| Crystal | Space group | Case | Functional | Result |
|---|---|---|---|---|
| Ga₄Al₂N₃As₃ | P3m1 | -3% isotropic strain within the (0001) plane | DFT-PBEsol | near-Fermi-level density of states (DOS, window half-width ≈ 0.4 eV) 0.151 states/eV per atom; E_strained − E_unstrained 16.28 meV per atom; average of the two in-plane principal stresses (tension taken as positive) -5.170 GPa |
| In3Ga3S2Se4 | Cm | - | rev-vdW-DF2 | cell volume per atom 26 Å3/atom |